1. Ta(C2H5)I4_ads → Ta(C2H4)I4_ads + H_ads on aluminum-terminated Al3Ta(110): harmonic transition-state theory on optB88-vdW//rev-vdW-DF2 (remark: the same calculation in rev-vdW-DF2 missed its lab check on barriers) 200 °C forward rate constant, log10(k/s⁻¹) -1.4, 300 °C forward rate constant, log10(k/s⁻¹) 1.0, 400 °C forward rate constant, log10(k/s⁻¹) 2.7
2. the reaction cyclo[CH2CHCHCHCHCH]* → C6H6* + H* on Si-terminated tetragonal MoSi2(112): harmonic transition-state theory on optB88-vdW//rev-vdW-DF2 (remark: the same calculation in rev-vdW-DF2 missed its lab check on barriers) 200 °C forward rate constant, log10(k/s⁻¹) 7.9, 300 °C forward rate constant, log10(k/s⁻¹) 9.1, 400 °C forward rate constant, log10(k/s⁻¹) 10.0, log10(k_rev/s⁻¹) at 300 °C, per site at unit coverages 5.5